DFT results

La substituting for Ti in a TiN(001)/monoclinic HfO2(010)/TiN(001) stack carrying 7.5 extra O atoms per nm², interface 1, first electrode layer from the oxide, 5 nitrogen and 1 oxygen neighbours, N = 9.4×10¹³ cm⁻²
functional: r²SCAN
remark: one site in one model
nearest-neighbour distance of the La atom (La–O): 2.260 Å
Bader effective charge of the La atom (negative = electrons gained): 1.98 e